Simulation summary

Q: What does r2SCAN give for the (10-17) surface of Fe4RhGa2 [R-3m]?
A: The surface energy is 1.87 J/m².

Q: What does r2SCAN give for the rhombohedral Bi₃InO₆ (101̄1) surface [R3̄]?
A: The surface energy is 0.46 J/m².

Q: What does r2SCAN give for the trigonal LiY₃Zn₂ (101̄4) surface [P3̄m1]?
A: The surface energy is 1.08 J/m².

Task: estimate the r2SCAN+rVV10 result for the monoclinic CuGeSiP₃ (010) surface [Cm].
Answer: surface energy 1.03 J/m²

Q: What does r2SCAN give for the orthorhombic Y₃Ni₂Ge₃ (010) surface [Cmcm] (spin-unpolarized)?
A: The surface energy is 1.00 J/m².

Q: What does r2SCAN give for the (100) surface of Zn8NiTa15N32 [C2] (no spin)?
A: The surface energy is 1.26 J/m².

Task: estimate the r2SCAN result for the cubic NaAg₃HfS₄ (221) surface [P4̄3m].
Answer: surface energy 0.52 J/m²

Task: estimate the r2SCAN+rVV10 result for the rhombohedral Sc₄Sb₃S (011̄5) surface [R3̄m].
Answer: surface energy 0.83 J/m²

Q: What does r2SCAN give for the Ruddlesden-Popper barium orthoplumbate (101) surface [I4/mmm]?
A: The surface energy is 0.84 J/m².

Task: estimate the r2SCAN+rVV10 result for the tetragonal Sr₃CdO (001) surface [P4/mmm].
Answer: surface energy 0.60 J/m²

Q: What does r2SCAN give for the (301) surface of TlHgSe [P21/c] (remark: perhaps lowered by a distortion)?
A: The surface energy is 0.15 J/m².

Q: What does PBEsol give for the (102) surface of Nb36MnSi23 [Pmm2] (no spin)?
A: The surface energy is 2.56 J/m².

Task: estimate the r2SCAN result for the cubic AcAg (210) surface [Pm3̄m].
Answer: surface energy 0.88 J/m²

Task: estimate the r2SCAN result for the (012) surface of CuMg2IrO6 [P1] (remark: may be polar).
Answer: surface energy 1.29 J/m²

Q: What does r2SCAN give for the hexagonal Co₃GaSn₂ (101̄0) surface [P6/mmm]?
A: The surface energy is 1.16 J/m².

Task: estimate the r2SCAN+rVV10 result for the zircon lutetium orthovanadate (310) surface.
Answer: surface energy 1.03 J/m²

Q: What does r2SCAN give for the tetragonal ordered Ga₀.₅Al₀.₅Sb (100) surface [P4̄m2]?
A: The surface energy is 0.61 J/m².

Q: What does r2SCAN give for the (311) surface of CoAl2 [Fm-3m] (no spin)?
A: The surface energy is 1.63 J/m².

Task: estimate the r2SCAN result for the orthorhombic YNiSn (210) surface [Pnma] (spin-unpolarized).
Answer: surface energy 1.31 J/m²

Task: estimate the r2SCAN result for the orthorhombic K₂NaFeO₃ (001) surface [Cmme].
Answer: surface energy 0.78 J/m²

Task: estimate the r2SCAN+rVV10 result for the tetragonal La₃In₄Ge (301) surface [I4/mcm].
Answer: surface energy 1.08 J/m²

Q: What does r2SCAN give for the (111) facet of orthorhombic rubidium cadmium bromide (RbCdBr₃) [Pnma]?
A: The surface energy is 0.19 J/m².

Task: estimate the r2SCAN result for the rhombohedral Li₃Ir₂Al₃ (011̄2) surface [R3m].
Answer: surface energy 1.21 J/m²

Task: estimate the r2SCAN result for the (10-11) surface of Th2Zn17-type Sm2Fe15Al2 [R-3m].
Answer: surface energy 1.82 J/m²

Task: estimate the r2SCAN+rVV10 result for the cubic ordered In₀.₇₅Ga₀.₂₅Bi (100) surface [P4̄3m].
Answer: surface energy 0.46 J/m²

Task: estimate the r2SCAN result for the monoclinic Pd₃Bi₂S₂ (001) surface [C2/m].
Answer: surface energy 0.32 J/m²

Q: What does r2SCAN give for the orthorhombic Fe₅Co₆Ge (100) surface [Immm]?
A: The surface energy is 2.45 J/m².

Task: estimate the r2SCAN result for the tetragonal Rb₂AgIn₇ (001) surface [P4mm].
Answer: surface energy 0.45 J/m²

Task: estimate the r2SCAN+rVV10 result for the monoclinic Li₂InAlTe₄ (101̄) surface [C2].
Answer: surface energy 0.47 J/m²

Q: What does r2SCAN give for the (11-2) surface of SrLaNiRuO6 [Cm]?
A: The surface energy is 1.36 J/m².

Task: estimate the r2SCAN+U+rVV10 result for the wolframite-type manganese molybdate (111̄) surface.
Answer: surface energy 0.90 J/m²

Task: estimate the r2SCAN+rVV10 result for the orthorhombic AgGaTeSe (101) surface [I2₁2₁2₁].
Answer: surface energy 0.46 J/m²